First-principles data

When a substitutional palladium impurity at the gallium site (PdGa) in wurtzite gallium nitride (space group P63mc, no. 186) (neutral, 3 unpaired electrons, 1e20 defects/cm³) is calculated with HSE06 (partly with r²SCAN force constants) + T-matrix and Boltzmann transport (remark: the same calculation in r2SCAN missed its lab check; leaves out scattering by the defect's spin or reorientation), the κ_lat perpendicular to c at room temperature is 131 W/m-K and the lattice contribution to the thermal conductivity in the c direction at room temperature is 128 W/m-K.
We ran r2SCAN on an In atom (bonded to 6 O; 3.56 Å from the defect) at an O vacancy holding two H (charge +2; as one H on metal and a hydroxyl; the missing O was bonded to 3 In and 1 Zn; nearest metals Zn at 1.8 Å, In at 2.2 Å, In at 2.3 Å, In at 2.8 Å and In at 3.0 Å) in amorphous oxide of In and Zn in the atomic ratio 1:1 (remark: such values missed their lab check, which had only other elements; a learned potential made the glass) and found that its quadrupole coupling constant C_Q of ¹¹⁵In is 235 MHz and its EFG asymmetry parameter η is 0.37.
We ran transition-state theory with Eckart tunneling on CCSD(T)//ωB97X-D3(BJ) on the gas-phase insertion VOCl3 + SiF2 → VO(SiClF2)Cl2 (remark: the same calculation in ωB97M-V missed its lab check on rates; may be far slower at low pressure; its basis overbinds saddles with such heavy atoms, so the barrier is probably too low) and found that its log10 k at 100 °C (high-pressure limit, k in cm³ molecule⁻¹ s⁻¹) is -16.2, its log10 k at 200 °C (high-pressure limit, k in cm³ molecule⁻¹ s⁻¹) is -15.8, its log10 k at 300 °C (high-pressure limit, k in cm³ molecule⁻¹ s⁻¹) is -15.5 and its log10 k at 400 °C (high-pressure limit, k in cm³ molecule⁻¹ s⁻¹) is -15.2.
We ran binary-encounter-Bethe (BEB) theory on G0W0 levels//ωB97X-D3(BJ) on gaseous GePhCl3 (name: trichloro(phenyl)germane) (remark: not checked against measurements) and found that its electron-impact ionization rate constant (Maxwellian EEDF, T_e = 2 eV) is 5.8e-16 m³/s, its electron-impact ionization rate constant (Maxwellian EEDF, T_e = 3 eV) is 5.1e-15 m³/s, its electron-impact ionization rate constant (Maxwellian EEDF, T_e = 5 eV) is 3.5e-14 m³/s and its electron-impact ionization rate constant (Maxwellian EEDF, T_e = 10 eV) is 1.9e-13 m³/s.
When one Zn atom on free-standing monolayer 1H-WSe2 with O in place of one Se of the upper face is calculated with rev-vdW-DF2 on r²SCAN+rVV10 geometries (remark: not checked against measurements), the E_a for penetration of the sheet from above, from the landing site is 4.56 eV and the penetration barrier from below, relative to the landing site is 4.43 eV.
We ran ωB97M-V//ωB97X-D3(BJ) on the gas-phase oxidative addition Rh(hfac)(CO) + HCl → RhH(hfac)Cl(CO) (hfac: hexafluoroacetylacetonate) (remark: this method missed its lab check on activation energies) and found that its enthalpy of the singlet transition state for step 1 of 2 relative to the separated reactants at 298 K is -67.8 kJ/mol.
When a Ga atom (bonded to 6 O; 2.53 Å from the defect) at interstitial H (charge +1; as a hydroxyl; nearest metals Ga at 2.3 Å, In at 2.4 Å, Ga at 2.5 Å, In at 2.7 Å and Ga at 2.8 Å) in amorphous In-Ga oxide (In:Ga = 1:5) is calculated with LAK on r²SCAN geometries (remark: such values missed their lab check; a learned potential made the glass), the ⁷¹Ga QCC (C_Q) is 13.5 MHz.
We ran r²SCAN molecular dynamics on the recoil ejection of H from the surface of InP(100)-(2×2), ending in P dimers with one H each (kick along the outward normal to the H atom, which has 1 H-P bond to the surface and is outermost, 1.39 nm² cell at 0 K) (remark: not checked against measurements) and found that its critical recoil energy is 3.44 eV and its recoil threshold in units of the frozen-atom removal energy is 1.02.
We ran r2SCAN on one H atom captured in an O vacancy in a-InSnZnO_x (In:Sn:Zn = 4:1:1) (charge +1, with H bonded to Sn at 1.77 Å, In at 2.42 Å, and 2.64 Å from the nearest O) (remark: a learned potential made the glass; this method's wavenumbers just missed their lab check) and found that its highest harmonic vibrational frequency of H is 1643 1/cm and its Bader charge of H is -0.42 e.
We ran r2SCAN on an O atom (bonded to 1 Ga and 2 Zn; 3.72 Å from the defect) at interstitial H (charge -1; as a hydroxyl; nearest metals Ga at 2.5 Å, Zn at 2.6 Å, Zn at 2.6 Å, Zn at 2.9 Å and Ga at 2.9 Å) in amorphous In-Ga-Zn oxide (In:Ga:Zn = 1:1:4) (remark: not checked against measurements; a learned potential made the glass; it may ionize in a larger cell; metals trap two of the electrons, and in HSE06 such forms are almost never as stable as charge +1; without the cell's charged background, about 0.2 eV higher per unit of positive charge; with the core hole its sign may differ) and found that its O 1s BE shift (initial state only) vs. mean O BE of the defect-free film is -0.32 eV and its change in the atom's initial-state O 1s binding energy on introducing the defect is -0.01 eV.
We ran HSE06 ΔSCF on r²SCAN+rVV10 geometries on a Cl atom (in CH3AlCl; bonded to Al, and to Zr of the surface; accepting an H bond from O) of the adsorbed product of the step O-H* + AlMe2Cl → O-AlMeCl* + CH4 on surface-hydroxylated m-ZrO2(001) (7.5 OH_br/nm²) (coverage 0.93 per nm²) (remark: its lab check passed, but had no case like this; the product may have lower forms) and found that its binding energy E_b of the chlorine 2p3/2 level with respect to the vacuum level of the surface without adsorbates (calibrated to one measured line) is 203.42 eV.
When intact adsorbed PCl3 on pristine CoSi2(111) terminated by a complete Si–Co–Si triple layer (coverage 0.91 per nm²) is calculated with r²SCAN on r²SCAN+rVV10 geometries (remark: at best metastable, as a reacted form is lower), the work function of the adsorbate-covered surface is 5.17 eV.
When the lithium-sodium pair (LiMg–NaMg) in periclase (magnesium oxide) (charge 0, spin 1, about C2v symmetry, nucleus: Mg with 6 O at 2.07 to 2.15 Å, 2.15 Å from the atom with the most spin, mean of 4 alike) is calculated with PBEsol on HSE06 geometries (remark: HSE06, which gave the structure, may spread the hole too far; the isotropic part lacks core polarization), the isotropic HFCC of magnesium-25 is 1.07 MHz and the b(²⁵Mg) = (A∥ − a)/2 is -0.04 MHz.
We ran r2SCAN on near-interfacial O_i defect in an a-Al2O3/a-SiO2 stack (0.5 Å into the amorphous Al2O3 from interface 2, bonded to 1 O + 1 Si at charge +1, bonded to 1 Al + 1 Si at charge -2) (remark: one site in one model; shallow levels aren't counted; the defect moves or rebonds away from this site) and found that its stable charge state at the VBM of amorphous Al2O3 is 1 e and its stable charge state with the Fermi level at the conduction band minimum of a-Al2O3 is -2 e.
We ran r2SCAN on ZrO2 in the monoclinic P21/c phase, Sc substituting on 6.25% of cation sites and H on 3.12% of anion sites (stress-free, one quasi-random Zr30Sc2O62H2 cell) (remark: not checked against measurements) and found that its mean optical dielectric constant is 4.83.
We ran r²SCAN+rVV10 with HSE06 band edges on La on Sb's site in stibnite Sb2S3 (space group Pnma) (on the 4c site with 6 S neighbours at a mean 2.84 Å) (remark: a lower state may be missing; the carriers may be the host's own; a charge may not be stable; less sure for a partly filled d or f shell) and found that its trap level E_t − E_v (2+/0) is 0.40 eV, its trap depth E_c − E_t (2+/0) is 1.43 eV, its trap level E_t − E_v (0/2−) is 1.60 eV and its trap depth E_c − E_t (0/2−) is 0.23 eV.
We ran r2SCAN on C_O-H complex near the a-Al2O3/a-InGaZn4O7 interface (0.3 Å into the amorphous Al2O3 from interface 1) (remark: one site in one model; one charge is only metastable; the passivant doesn't stay bonded at the defect; a nearby site is lower; a lower state of another sort isn't counted; includes a wider rearrangement of the stack; an unsure charge correction; the same calculation in HSE06 missed its lab check) and found that its trap energy E_T − E_V for the +7/+6 transition, with respect to the a-InGaZn4O7 valence band is 1.59 eV.
When a substitutional copper impurity at the gallium site (CuGa) in zincblende gallium phosphide (charge -1, spin 1/2, about C1 symmetry, nucleus: Ga with 4 P at 2.36 to 2.38 Å, 3.75 Å from the atom with the most spin, mean of 2 alike) is calculated with DD-PBE0 on HSE06 geometries (remark: the isotropic part lacks core polarization), the ⁶⁹Ga isotropic hyperfine coupling is 23.0 MHz and the dipolar hyperfine coupling T(⁶⁹Ga) (A∥ = A_iso + 2T) is 6.18 MHz.
When the band of the scissor of NH2 bonded to Si (4 modes per cell) at the reacting site after the step Ru(dmbd)(CO)3 → Ru(dmbd)(CO)2* + CO (dmbd = 2,3-dimethylbutadiene) on β-Si3N4(0001) functionalized with NH2 at 6.0/nm² and NH at 6.0/nm² (1.5 nm² cell) is calculated with rev-vdW-DF2 (remark: such values missed their lab check in r2SCAN+rVV10; the product may have lower forms), the intensity-weighted band centre (harmonic) is 1494 1/cm.
We ran rev-vdW-DF2 on the band of the Ge-Si stretch of SiH bonded to two Cl and Ge (one mode per cell) at the reacting site after the step SiHCl3(g) → SiHCl2* + Cl* (at two bonded surface atoms (bare Ge and bare Ge)) on otherwise H-covered Si(110) (1.3 nm² cell) (remark: the product may have lower forms) and found that its average length of the stretching bonds is 2.420 Å.
We ran rev-vdW-DF2 on the surface reaction Si2H6(ad) → SiH3SiH2(ad) + H(ad) on the Si termination of tetragonal WSi2(112) in the presence of preadsorbed Si (9.6 atoms per nm²) (1.24 nm² cell) (remark: the surface itself rearranges) and found that its TS Si···H distance (bond cleavage) is 1.67 Å, its imaginary frequency of the transition state (magnitude, rigid slab) is 172 1/cm, its net adsorbate charge at the transition state from Bader analysis is -0.25 e and its zero-point energy correction to the forward activation energy is -0.07 eV.
When nickel diffusion by exchange with a vacancy in cubic niobium monocarbide (NbC) (space group Fm-3m, no. 225) (on C's site, paired with a vacancy of C) is calculated with r2SCAN, the Bader charge on Ni at the saddle point is -0.89 e, the μ(Ni) at the transition state is 0 μB, the relaxation volume ΔV_rel at the transition state is 11.5 Å3, the minimum Ni-C distance at the transition state is 1.98 Å and the minimum Ni-Nb distance at the transition state is 2.34 Å.
We ran LDA on r²SCAN+rVV10 geometries on a short-circuited capacitor of tetragonal P4mm PbZr0.5Ti0.5O3(001) with Co-terminated CoAl(001) electrodes (16 cation planes thick, ending in (Zr,Ti)O2 below and PbO above, ordered alloy, CsCl-type CoAl strained to fit the film, abrupt single-domain model, polarized toward the top interface) (remark: the same calculation in HSE06 missed its lab check; sensitive to spin; a band edge may be pinned at the Fermi level) and found that its electron barrier Φ_e at the interface with negative bound polarization charge is 1.09 eV, its Schottky barrier for electrons Φ_Bn (P toward the contact) is 0.26 eV, its Φ_p (P pointing away from the interface) is 1.26 eV and its hole Schottky barrier height with polarization pointing toward the interface is 2.09 eV.
When the wet-etch step in which aqueous HF2⁻ breaks the Y-O bond of the Y2O3 cluster model Y(OH)2(H2O)-OY(OH)2(H2O) (3 further explicit waters, etchant at 1 mol/L, an alternative to the lowest path found, a path on which the metal first binds the new group) is calculated with ωB97M-V/C-PCM//B3LYP-D4 (remark: this method missed its lab check; the metal has fewer neighbors than in many solids, so may react far more easily than its film; the metal may hold too few waters; ωB97M-V's barriers on metals are below measured ones; forms with a further bridge, which can be much lower, were left out), the Δ‡G at 25 °C (greatest increase from the reactants or any preceding local minimum) is 80.9 kJ/mol.
When an H atom (neighbours In at 1.79 Å (which has 5 O), Zn at 1.96 Å (3 O); nearest O at 2.50 and 2.74 Å) at an O vacancy holding one H (charge 0; as H on metal; the missing O was bonded to 2 In and 1 Ga; nearest metals Ga at 1.9 Å, In at 2.3 Å, Zn at 2.7 Å, In at 2.7 Å and In at 3.6 Å) in InGaZnO4 (amorphous, quench rate = 270 K/ps) is calculated with LAK on r²SCAN geometries (remark: a learned potential made the glass; it may ionize in a larger cell; this form is never the stable one in HSE06), the s-projected atomic spin population (PAW sphere) is 0.014 electrons.
We ran ωB97M-V//ωB97X-D3(BJ) on gaseous WCl4(OiPr)2 (name: tetrachlorodiisopropoxotungsten) and found that its weight of Cl-centered 3p orbitals in the vertical-ionization hole orbital is 100 % and its r.m.s. radius of the orbital that loses an electron on vertical ionisation is 2.2 Å.
We ran rev-vdW-DF2 on Ru in place of one Al atom in the top plane of the Al/Ru-terminated RuAl(110) surface (remark: this method missed its lab check on pure metals) and found that its substitution energy E_sub (Ru on the Al site, elemental solid reference states) is 2.15 eV.
When W adatom bearing a cyclic CCHCHCHCHCH ligand on W(110) is calculated with r²SCAN+rVV10//rev-vdW-DF2 (remark: the same calculation in rev-vdW-DF2 missed its lab check; an adsorbate's ring lies on the surface, and has nearly left its metal), the reaction energy of formation from solid tungsten, gaseous CH4 and gaseous H2 is 5.98 eV.
When GaAs (F-43m) at a substitutional Sn doping level of 6.9×10²⁰ cm⁻³ (As-site dopant fraction x = 3.12%) (periodic array of neutral dopants, at the undoped r2SCAN lattice, no spin-orbit coupling) is calculated with r2SCAN (remark: not checked against measurements), the depth of E_F below the valence-band edge for rigid undoped-host bands with the same hole count is 0.225 eV and the DOS(E_F) of the pristine host under equivalent rigid-band hole doping is 4.7e+21 per eV per cm³.
We ran LAK on r²SCAN geometries on a Ga atom (bonded to 4 O; 3.89 Å from the defect) at interstitial H (charge -1; as H on metal; nearest metals In at 1.8 Å, In at 2.0 Å, Ga at 2.4 Å, Ga at 3.3 Å and Ga at 3.6 Å) in amorphous oxide of In and Ga in the atomic ratio 2:1 (remark: such values missed their lab check; a learned potential made the glass; usually not the lowest form at this charge) and found that its ⁷¹Ga QCC (C_Q) is 13.0 MHz.
We ran PBE0-D3(BJ)//ωB97X-D3(BJ) on the abstraction RuH2(PF3)4(g) + OH(g) → RuH(PF3)4(g) + H2O(g) (remark: the same calculation in ωB97M-V missed its lab check on transition metals' reaction enthalpies) and found that its ΔH_rxn at 298 K is -171.6 kJ/mol.
When an O atom (in C11H10Co2O5; bonded to C; one of 3 alike) of the adsorbed product of the step CCTBA → CO* + C11H10Co2O5* (CCTBA dissociates at its Co-C bond) on clean (-111)-oriented monoclinic HfO2 surface (coverage 0.76 per nm²) is calculated with r²SCAN ΔSCF on r²SCAN+rVV10 geometries (remark: its lab check passed, but had no case like this; the product may have lower forms), the O 1s initial-state shift vs. the substrate line is 2.57 eV.